We ran r2SCAN on r2SCAN+rVV10 geometries on an unsupported (100) film of bct (P42/mnm) GaN, 6 cation layers thick (indexed on a 5.5 × 5.5 × 3.2 Å cell, 2×1 cell, with 4 H2O taken up on each face per 35 Å² cell) (remark: the same calculation in r2SCAN+rVV10 missed its lab check) and found that its E_surf (mean of both faces, relative to the crystal and free H2O at 0 K) is -1.44 J/m2 and its [E(slab + n H2O) − E(bare slab) − n E(H2O)]/n is -1.485 eV. We ran r2SCAN+rVV10 on one He atom in amorphous-phase LaAlO3 (at one cell's lowest site, centred 2.5 Å from the nearest atom of the undisturbed glass, closest contact He to O 2.53 Å, at rest) (remark: a learned potential made the glass) and found that its Bader charge on He is -0.03 e, its maximum atomic displacement of the glass is 0.10 Å and its deformation energy of the glass is 0.02 eV.